{"formula": "Ag7In6 (10-11) surface", "sg": "R-3m", "case": "14.4 Å film", "xc": "HSE06 hybrid DFT", "workfunction [eV]": 4.14}
{"formula": "Ti4GaGe7", "sg": "C2", "case": "Si substituting for Ge (site 1 of 5), 1 in 28", "xc": "WC", "DOS within ~0.4 eV of EF [states/eV per atom]": 0.294}
{"formula": "AgCaPdZn", "sg": "R3m", "case": "Li atom occupying a Pd lattice site, 1 in 8", "xc": "r2SCAN meta-GGA", "unit cell dimension a [Å]": 4.444, "length of lattice vector c [Å]": 14.60, "average bond length at the dopant site (10 nearest neighbors) [Å]": 2.925, "change in cell volume per atom [%]": 0.365}
{"formula": "CoGa5Rh4", "sg": "P4/mmm", "xc": "r2SCAN meta-GGA", "remark": "doubtful", "B0 [GPa]": 197}
{"formula": "FeIr3", "sg": "P4/mmm", "xc": "PBEsol+SOC", "DOS within ~0.4 eV of EF [states/eV per atom]": 1.088, "max. atomic spin moment ms [μ_B]": 2.253, "maximum on-site orbital magnetic moment (absolute value) [μ_B]": 0.103}
{"formula": "mercury dibromide", "sg": "P-3m1", "case": "neutral Cu at an interstitial site, 27-atom cell", "xc": "r2SCAN meta-GGA", "remark": "doubtful: the moment doesn't fit the electron count, so bands are partly filled on this k-mesh", "total magnetization of the cell [μ_B]": 0.750, "max. atomic spin moment ms [μ_B]": 0.227}
{"formula": "AgCa4Cu3F4Te4", "sg": "I-42m", "xc": "SOGGA", "remark": "doubtful", "hole effective mass mh* harmonically averaged over directions [m0]": 0.441}
{"formula": "ordered Sn0.125Ge0.875", "sg": "C2/m", "case": "neutral Ge-site vacancy (site 2 of 5), 32-atom cell", "xc": "GFN1-xTB (tight binding)", "DOS within ~0.4 eV of EF [states/eV per atom]": 0.283}
{"formula": "CGeSi2", "sg": "Pmc21", "case": "Al atom occupying a Si lattice site (site 1 of 4), 1 in 16", "xc": "optPBE-vdW", "remark": "doubtful: it includes the strain energy of another functional's geometry", "substitution energy [eV]": -0.88}
{"formula": "CuIn2AsS2", "sg": "I-4m2", "case": "(100) surface, 4.1 Å film", "xc": "HSE12", "CBM depth below vacuum [eV]": 3.79}
{"formula": "Al2Ga2NP3 (11-20) surface", "sg": "R3m", "case": "3.7 Å film", "xc": "DFT (PBEsol)", "surface energy σ [J/m2]": 0.51}
{"formula": "SbSc5Se4", "sg": "C2/m", "case": "Te atom occupying a Se lattice site (site 1 of 2), 1 in 12", "xc": "MACE-MPA-0 (machine-learned potential)", "substitution energy [eV]": 0.89}